Crystal & Space group & Case & Functional & Remark & E$_{vac}$ − E$_{CBM}$ [eV] \\
\hline
ordered InTe$_{0.5}$Se$_{0.5}$ & Cm & atomically thin sheet, layer number N = 1 & HSE06@PBE & doubtful & 3.88 \\
CsCl & - & slab model of the (001) surface, thickness: approx. 14 Å & DFT-PBEsol & - & 1.09 \\
tetradymite-type Bi$_{2}$SeTe$_{2}$ & - & atomically thin sheet, N = 2 layers & PBE+D3(BJ) & - & 4.60 \\
α-quartz GeO2 & P3221 & (0001) surface, 9.5 Å film & DFT-r2SCAN & - & 4.48 \\